PtB [I4/mmm, #139] by r²SCAN => lattice parameter along the a axis 3.817 angstrom, lattice parameter c 7.508 angstrom, density ρ 12.50 g/cm3, mean nearest-neighbour distance 1.936 angstrom, min. internuclear distance 1.707 angstrom; vs measured: PtB (hexagonal, P63/mmc): density 17.25 g/cm³ (theoretical density)